Simulation summary

amorphous In-Ga-O with In:Ga = 2:1, O atom (neighbours Ga at 1.98 Å (which has 6 O), In at 2.10 Å (6 O), In at 2.14 Å (6 O)), quenched structure 2, no defects, broadening of 1 eV, energy axis shifted so the ZnO peak matches experiment by r2SCAN with half a core hole (remark: such values missed their lab check; a learned potential made the glass) => leading-edge position of the O K-edge XAS at σ_abs = 0.25 Mb 530.96 eV, centre of gravity of the oxygen K-edge X-ray absorption spectrum over 528–548 eV 538.60 eV, energy position of peak 1 of 4 in the O K-edge X-ray absorption near-edge structure 533.4 eV, E_peak (O K-edge XAS, 2nd of 4 peaks) 537.3 eV, energy of the 3rd of 4 absorption maxima at the oxygen K edge 539.8 eV, O K-edge NEXAFS peak position (4th of 4) 545.7 eV
H-covered 4H-SiC(0001) with one adatom bound to each topmost Si, etch step (*C)3Si• + IF5(g) → (*C)3SiF + IF4(g) (the dangling bond taking F from IF5), 0.98 nm² surface cell by r2SCAN+rVV10 (remark: on the hexagonally stacked one of this polytype's two terraces) => outward dipole difference per cell, μ_final − μ_initial, between the surfaces after and before the step, with any gaseous product desorbed -0.10 e Å
OH-terminated m-HfO2(-111) (terminal OH: 2.3 nm⁻², bridging OH: 2.3 nm⁻²), surface O atom (bonded to 3 Hf, and to Ti of the adsorbate; 1.2 Å below the adsorbate-free surface's top heavy atom) beside intact adsorbed TiF4, adsorption density 0.76 nm⁻² by r2SCAN ΔSCF on r2SCAN+rVV10 geometries (remark: its lab check passed, but had no case like this) => O 1s binding energy (referenced to the vacuum level of the adsorbate-free surface, calibrated to one measured line) 535.43 eV, O 1s core-level shift with respect to the substrate line 0.23 eV, initial-state contribution to the O 1s core-level shift relative to the substrate peak 0.14 eV, core-hole screening contribution to the O 1s BE shift relative to the substrate signal 0.09 eV
aqueous-phase Ge–O hydrolysis of Ge(OH)F2-OSiH3, a cluster mimicking the oxide on SiGe, with H3O⁺ as the acid, 3 additional explicit water molecules, 1 M etchant, associative mechanism by PBE0-D3(BJ)/SMD//B3LYP-D4 (remark: this method missed its lab check; probably too high, as the hydronium must stay beside the bond) => free energy of the pre-reaction complex with respect to the isolated reactants at 25 °C 29.3 kJ mol⁻¹, G_rel of the 1st TS (forming Ge–O bond, 25 °C, zero at separated reactants) 48.7 kJ mol⁻¹, free energy of intermediate 1 (adduct) at 25 °C with respect to the separated reactants 19.4 kJ mol⁻¹, ΔG(TS2, 2 H transfers) vs. separated reactants at 25 °C 38.9 kJ mol⁻¹, ΔG of the second intermediate vs. separated reactants (adduct, 25 °C) 29.6 kJ mol⁻¹, Gibbs energy ΔG of transition state 3 (hydrogen transfer step) with respect to infinitely separated reactants at 25 °C 32.7 kJ mol⁻¹
hydroxylated anatase TiO2 (001) facet with 4.7 singly coordinated OH groups per nm², Ti atom (in C6H16N2Ti; bonded to 2 N, and to 2 O of the surface) of the adsorbed product of the step O-H* + O-Ti(NEtMe)3* → (O)2Ti(NEtMe)2* + HNEtMe (earlier: Ti(NEtMe)4 binds at O-H and loses NEtMe as HNEtMe), adsorption density 0.78 nm⁻² by r2SCAN on r2SCAN+rVV10 geometries (remark: the real surface's full reconstruction is left out; the product may have lower forms) => Ti Bader charge (ground state) 2.09 e, q_Bader(Ti) with the core hole (hole charge included) 1.85 e, Bader electron gain ΔN of the adsorbate in response to core ionization (overestimates the transferred charge) 0.43
monolayer WSe2, etch step Cl2(g) → Cl (held as an anion, near the surface but with no covalent bond to it) + Cl (on 1 Se) (Cl2 breaking its Cl-Cl bond), 1.51 nm² surface cell by rev-vdW-DF2//r2SCAN+rVV10 (remark: not checked against measurements) => ΔE_ads prior to reaction (< 0 when bound) -0.32 eV, ΔE (separated reactants → product) 0.48 eV
antiparallel bilayer of CdI2-type ZnBr2 on ZrS2 midway between AbC AcB and AbC BaC stacking, bottom-up stacking notation, uppercase anions, strained into a commensurate 1×1 cell by optB86b-vdW (remark: not checked against measurements) => electrostatic potential difference (vacuum above minus vacuum below) 103.3 mV
amorphous In-Zn-O with In:Zn = 1:2, nearest metal to an H on metal at interstitial H (charge -1) by HSE06 ΔSCF on r2SCAN geometries (remark: not checked against measurements; a learned potential made the glass; without the cell's charged background, about 0.2 eV higher per unit of positive charge; some sites may ionize in a larger cell; some sites aren't minima in HSE06; some sites include a lasting rearrangement of the glass; most sites probably have a lower form) => average Zn 2p binding energy shift for 24 sites occupied by Zn, with respect to the Zn average in the defect-free film 0.01 eV, minimum Zn 2p core-level binding-energy shift over 24 Zn sites (relative to the Zn mean in the defect-free film) -0.44 eV, ΔBE(Zn 2p) relative to the Zn mean in the defect-free film (max of 24 Zn sites) 0.43 eV, Zn 2p XPS binding energy shift from the zinc average of the defect-free film, mean of the 15 sites coordinated to 3 O and 1 H 0.07 eV, Zn 2p XPS binding energy shift from the zinc average of the defect-free film, mean of the 9 sites coordinated to 4 O and 1 H -0.08 eV
IGZO in P2/m, Ga-site vacancy neighboring Al at the Zn position, ordered cations, spin moment of 1 μB in the +1 charge state and 0 μB in the 0 charge state by DFT (r2SCAN) (remark: one charge is never the lowest (negative U); the spin is unsure; such barriers missed their lab check, and real ones can be far lower) => classical electron capture barrier at charge +1 from the configuration coordinate diagram 0.01 eV
amorphous indium gallium zinc oxide with an atomic ratio of In:Ga:Zn = 1:4:1, In atom (bonded to 6 O; 3.95 Å from the defect) at an O vacancy with one H 3.1 Å away (charge -1; as H on metal; the missing O was bonded to 3 Ga; the metals nearest to the vacant site are Ga at 1.6 Å, Ga at 2.3 Å, Ga at 2.6 Å, Ga at 3.0 Å and Zn at 3.2 Å) by LAK on r2SCAN geometries (remark: such values missed their lab check, which had only other elements; a learned potential made the glass; it may ionize in a larger cell; metals trap two of the electrons, and in HSE06 such forms are almost never as stable as charge +1; includes a lasting rearrangement of the glass) => C_Q (e²qQ/h) of ¹¹⁵In 325 MHz
Al3Ti in I4/mmm, interstitial N next to a vacancy of Ti, D022 structure by DFT (PBEsol) (remark: not checked against measurements) => relative formation energy of N (most stable site = 0) under extreme Al-rich conditions, at which a native defect forms at no energy cost 0.57 eV, relative formation energy of N (most stable site = 0) under extreme Ti-rich conditions, at which a native defect forms at no energy cost 2.44 eV, formation energy relative to the most stable N site, at the midpoint of the chemical potential range 1.50 eV
bare GaN(10-10), ordered monolayer of the thiol C6HF5S (R-SH → RS* + H*, R = pentafluorophenyl, H* on a surface anion) by BEEF-vdW on rev-vdW-DF2 geometries (remark: this kind of calculation missed its lab check) => molecular areal density of lowest energy per molecule (candidates 2.43, 3.04 and 4.06) 2.43 molecules/nm²
Ge–Ge bond scission by OH⁻ in water for the germanium model cluster Ge(OH)2F–GeH3, 3 additional explicit water molecules, 1 M etchant, associative mechanism by ωB97M-V/SMD//B3LYP-D4 (remark: this method missed its lab check; ωB97M-V's barriers for Ge and SiGe are far above those from measured etch rates) => Gibbs energy of activation at 25 °C taken as the largest increase from the reactants or any preceding minimum 89.7 kJ mol⁻¹, log10 of the Eyring rate constant per bond (s⁻¹) at 25 °C and 1 M etchant -2.9, log k_2 (Eyring, per bond, k_2 in M⁻¹ s⁻¹, 25 °C, infinite dilution) 0.2
rhombohedral LAO, O-site vacancy neighboring N at the O position, q = -1 by DFT (r2SCAN) => atoms-in-molecules (AIM) charge of one oxygen atom 3.0 Å from the defect's center -1.58 e, atoms-in-molecules (AIM) charge of one aluminum atom 3.1 Å from the defect's center 1.94 e, atoms-in-molecules (AIM) charge of one oxygen atom 3.1 Å from the defect's center -1.57 e, atoms-in-molecules (AIM) charge of one lanthanum atom 3.4 Å from the defect's center 2.10 e, Bader charge of one La atom 3.5 Å from the defect center (lower value of the 2 types at that distance) 2.04 e, q_Bader(La) for one atom 3.5 Å from the defect center (higher of 2 distinct values at this distance) 2.10 e
trimethylsilylated α-cristobalite SiO2(101) (2.4 OSiMe3/nm², 2.4 OH/nm²), N atom (in a molecule with no bond to the surface; bonded to 2 C and W; one of 2 alike) of intact adsorbed W(NtBu)2(NMe2)2, adsorption density 0.61 nm⁻² by r2SCAN ΔSCF on r2SCAN+rVV10 geometries (remark: not checked against measurements; one of several forms of this termination) => ΔBE N 1s (ref. N bonded to 2 C and W in gaseous W(NtBu)2(NMe2)2) -0.85 eV, initial-state part of the N 1s shift (relative to N bonded to 2 C and W in gaseous W(NtBu)2(NMe2)2) -0.13 eV, final-state (screening) part of the N 1s shift (relative to N bonded to 2 C and W in gaseous W(NtBu)2(NMe2)2) -0.72 eV
germanium-I, O interstitial defect neighboring substitutional S, at the measured lattice, charge +1, spin 1/2, about C1 symmetry, nucleus: Ge with 3 Ge at 2.43 to 2.45 Å, with the most spin by r2SCAN on HSE06 geometries (remark: the isotropic part lacks core polarization) => isotropic ⁷³Ge hyperfine constant -162 MHz, ⁷³Ge axial hyperfine parameter b (defined by A∥ = a + 2b) -19.7 MHz
shorted capacitor of wurtzite Al0.67Sc0.33N (0001) on Ti-ended TiN(111) and under W(110), 8 cation planes thick, ordered alloy with zigzag chains of the rarer cation, rock-salt TiN and bcc W strained to fit the film, abrupt single-domain model, polarized toward the top interface, planes counted from the interface that the polarization points away from by r2SCAN+rVV10 (remark: not checked against measurements; the bottom electrode is strained by up to 5.6%) => avg. cation Bader charge, cation plane no. 7 2.22 e, avg. cation Bader charge, cation plane no. 8 2.08 e
amorphous indium gallium zinc oxide with an atomic ratio of In:Ga:Zn = 3:2:1, O atom (bonded to 2 Ga and 2 Zn; to 2 Ga and 1 Zn without the defect; 3.69 Å from the defect) at an O vacancy (charge +2; the missing O was bonded to 1 In and 2 Ga; nearest metals In at 2.3 Å, Ga at 2.3 Å, Ga at 2.4 Å, In at 2.9 Å and In at 3.4 Å) by DFT (r2SCAN) (remark: such values missed their lab check; a learned potential made the glass; includes a lasting rearrangement of the glass) => ¹⁷O C_Q 2.81 MHz, asymmetry parameter of the nuclear quadrupole interaction 0.37
amorphous In-Ga oxide (In:Ga = 1:1), O atom (of a hydroxyl; neighbours Ga at 1.87 Å (which has 4 O), Ga at 1.88 Å (4 O); H at 1.014 Å; 1.01 Å from the defect) at interstitial H (charge +1; as a hydroxyl; nearest metals Ga at 2.3 Å, Ga at 2.4 Å, Ga at 2.7 Å, Ga at 2.8 Å and In at 2.9 Å) by HSE06 on r2SCAN geometries (remark: such values missed their lab check; a learned potential made the glass) => ¹⁷O C_Q 6.96 MHz, asymmetry parameter of the nuclear quadrupole interaction 0.16
ordered Hf0.5Zr0.5O2 in Pc, W at the Hf position neighboring La at the Hf position, polar orthorhombic phase, Hf and Zr in alternate (001) planes, charge -2, spin 3/2, about C1 symmetry, nucleus: Zr with 7 O at 2.08 to 2.22 Å, 3.43 Å from the atom with the most spin by hybrid DFT (HSE06) (remark: hardly checked against measurements for such a metal; the isotropic part is numerically unsure by about 3 MHz; the isotropic part lacks core polarization) => A(⁹¹Zr) principal value (smallest in magnitude) -5.97 MHz, ⁹¹Zr principal hyperfine coupling constant of intermediate magnitude -6.65 MHz, largest-magnitude principal value of the ⁹¹Zr hyperfine tensor -7.37 MHz
titanium at the Σ9 (114)[1-10] symmetric tilt grain boundary in fcc rhodium, solute concentration at the boundary of 1 atom/1.23 nm² by RPBE (remark: only its sign in r2SCAN was checked against measurements; the fracture surfaces are metastable) => change in Griffith work of interfacial separation per solute atom (Rice-Wang, negative if embrittling), solute at the energetically preferred site on either fracture surface -0.25 eV
amorphous In-Ga-O with In:Ga = 1:2, Ga atom (bonded to 5 O; 3.95 Å from the defect) at interstitial H (charge -1; as H on metal; nearest metals In at 1.8 Å, In at 2.0 Å, Ga at 2.7 Å, Ga at 2.9 Å and Ga at 3.0 Å) by LAK on r2SCAN geometries (remark: such values missed their lab check; a learned potential made the glass; usually not the lowest form at this charge; the sign means little, as η is near 1) => NQCC C_Q for Ga-71 16.2 MHz
monoclinic (P21/c) ZrO2 with La on 12.5% of the cation sites and compensating vacancies on 3.12% of the O sites, clamped to the polar phase's (001) plane at +2% biaxial strain, in its own lowest orientation, one quasi-random Zr28La4O62 cell by HSE06 on r2SCAN+rVV10 geometries (remark: not checked against measurements; the polar phase is strongly distorted) => relative energy with respect to the ferroelectric Pca2_1 film -50.6 meV per formula unit
reactant complex of the gas-phase protolysis Rh(hfac)(CO)2 + (CH3)3CNH2 → Rh((CH3)3CNH)(CO)2 + Hhfac, singlet; Hhfac: hexafluoroacetylacetone (enol), hfac: hexafluoroacetylacetonate by ωB97M-V//ωB97X-D3(BJ) (remark: not checked against measurements) => enthalpy relative to the separated reactants at 298 K -46.8 kJ mol⁻¹
clean (1-102) face of α-phase Al2O3, etch step (*Cl)2(*O)2AlCl → the surface without it + AlCl3(g) (AlCl3 leaving; once the site has reacted with 3 HCl), 1.22 nm² surface cell by r2SCAN+rVV10 (remark: other bonds change too) => zero-point correction to the reaction energy to the separated products -0.02 eV
gas-phase ligand exchange between GeH3Cl and AlH3 to form GeH4 and AlH2Cl by ωB97X-D3(BJ) => ΔS_r(T = 298 K, P = 1 bar) -0.8 J/(mol K), ΔZPE_rxn 3.0 kJ mol⁻¹
Ru(CH2CHCHCH2)(CO)3(ads) → Ru(CH2CHCHCH2)(CO)2(ads) + CO(ads) on O-covered Ru(0001), initial O coverage 10.1 atoms nm⁻², surface cell area 1.59 nm² by harmonic transition-state theory on optB88-vdW//rev-vdW-DF2 (remark: the same calculation in rev-vdW-DF2 missed its lab check on clean surfaces' barriers; the barrier may be too high, as the path starts above the reactants' lowest state; the saddle has no imaginary mode on a rigid slab; may be too fast, as any rise to the separated fragments isn't counted) => decadic logarithm of the reactive sticking coefficient at 300 °C in the absence of blocking by the layer 0.0
amorphous In-Zn-O with In:Zn = 2:1, Zn atom (bonded to 4 O; 3.19 Å from the defect) at an O vacancy with one H 4.4 Å away (charge -1; as H on metal; the missing O was bonded to 2 In and 2 Zn; the metals nearest to the vacant site are In at 1.8 Å, In at 2.0 Å, Zn at 2.2 Å, Zn at 3.2 Å and In at 3.5 Å) by LAK on r2SCAN geometries (remark: such values missed their lab check; a learned potential made the glass; the structure isn't a minimum in HSE06; it may ionize in a larger cell; metals trap two of the electrons, and in HSE06 such forms are almost never as stable as charge +1) => ⁶⁷Zn quadrupole coupling C_Q (eQV_zz/h) 8.5 MHz
amorphous indium gallium zinc oxide with an atomic ratio of In:Ga:Zn = 4:2:3, O atom (neighbours Zn at 1.91 Å (which has 4 O), Zn at 1.97 Å (4 O), In at 2.15 Å (5 O), In at 2.36 Å (6 O); 2.5 Å from the defect) at an O vacancy with one H 3.5 Å away (charge 0; as H on metal; the missing O was bonded to 1 In, 1 Ga and 2 Zn; the metals nearest to the vacant site are In at 1.7 Å, In at 2.2 Å, In at 2.3 Å, Zn at 2.9 Å and Ga at 3.4 Å) by LAK on r2SCAN geometries (remark: a learned potential made the glass; this form is never the stable one in HSE06) => N_s↑ − N_s↓ in the atom's PAW sphere 0.003 electrons, p contribution to the atom's net spin in its projector augmented-wave (PAW) sphere 0.042 electrons
bare AlN(10-10), ordered monolayer of the phosphonic acid C12H24F3O3P (R-PO(OH)2 → RPO3H* + H*, R = 12,12,12-trifluorododecyl, H* on a surface anion), 4.32 molecules per nm², 2 per cell by optB88-vdW on rev-vdW-DF2 geometries (remark: not checked against measurements; protons moved, so the layer isn't quite the equation's product; the molecules pull a cation off the surface, and may etch it) => grafting energy per molecule from the vapour onto the ungrafted surface (favourable when negative) -7.18 eV
amorphous Ga-Zn oxide (Ga:Zn = 2:1), O atom (bonded to 3 Ga; 3.63 Å from the defect) at interstitial H (charge -1; as a hydroxyl; nearest metals Ga at 2.4 Å, Zn at 2.5 Å, Zn at 2.7 Å, Ga at 3.2 Å and Ga at 3.2 Å) by LAK on r2SCAN geometries (remark: such values missed their lab check; a learned potential made the glass; metals trap two of the electrons) => ¹⁷O C_Q 5.56 MHz
amorphous In-Ga-O with In:Ga = 1:5, O atom (bonded to 1 In and 2 Ga at 1.84 to 2.11 Å), sample 5, generated by quenching, no defect introduced by DFT (r2SCAN) (remark: such values missed their lab check; a learned potential made the glass) => ¹⁷O C_Q 4.13 MHz, asymmetry parameter of the nuclear quadrupole interaction 0.89